Ga5AlP5Sb (P3m1) by PET-OMat-S (machine-learned potential) → lowest optical phonon at the zone centre (negative if imaginary) 39.25 cm⁻¹
hexagonal RuNbCN (P-6m2, No. 187) by PET-OMAD-S (machine-learned potential) → lowest optical phonon at the zone centre (negative if imaginary) -120.4 cm⁻¹
cubic LiGa$_2$ (Fm-3m, No. 225), keeping the AuGa$_2$ lattice by RPBE → lowest optical phonon at the zone centre (negative if imaginary) 76.22 cm⁻¹
trigonal Sn$_3$SSe$_2$ (P-3m1, No. 164) by DFT (PBE) → lowest optical phonon at the zone centre (negative if imaginary) -29.29 cm⁻¹
monoclinic Cu$_2$Al$_2$S$_3$Se (C2, No. 5) by PET-OMat-S (machine-learned potential) → lowest optical phonon at the zone centre (negative if imaginary) 67.15 cm⁻¹
monoclinic Pt$_2$AgCu$_3$ (Pm, No. 6) by MACE-MPA-0 (machine-learned potential) → lowest optical phonon at the zone centre (negative if imaginary) 61.47 cm⁻¹
cubic PtIn$_2$ (Fm-3m, No. 225), biaxially strained by +2% in the (001) plane, cell otherwise fixed by DFT (PBEsol) → lowest optical phonon at the zone centre (negative if imaginary) 123.2 cm⁻¹
Ge3Sn (P-6m2) by r2SCAN meta-GGA → lowest optical phonon at the zone centre (negative if imaginary) 39.07 cm⁻¹
trigonal KAlGeO$_4$ (P31c, No. 159) by MACE-MPA-0 (machine-learned potential) → lowest optical phonon at the zone centre (negative if imaginary) -56.41 cm⁻¹
TaCo7 (P4/mmm) by PET-OMat-S (machine-learned potential) → lowest optical phonon at the zone centre (negative if imaginary) 122.8 cm⁻¹
MgCu2 (Fd-3m), at 5 GPa by RPBE → lowest optical phonon at the zone centre (negative if imaginary) 112.5 cm⁻¹
IrCo2Al (P4/mmm) by DFT (PBE) → lowest optical phonon at the zone centre (negative if imaginary) 150.3 cm⁻¹